Calculated properties

amorphous 2:1:2 indium-gallium-zinc oxide, 13 non-hydroxyl O atoms (those within 4 Å of the defect) at interstitial H (charge -1; as a hydroxyl; nearest metals In at 2.6 Å, In at 2.7 Å, Ga at 2.7 Å, In at 2.8 Å and In at 3.0 Å) by r2SCAN (remark: not checked against measurements; a learned potential made the glass; it may ionize in a larger cell; metals trap two of the electrons, and in HSE06 such forms are almost never as stable as charge +1; includes a lasting rearrangement of the glass; without the cell's charged background, about 0.2 eV higher per unit of positive charge) => mean initial-state O 1s core-level shift (CLS) in binding energy vs. the same atoms without the defect 0.15 eV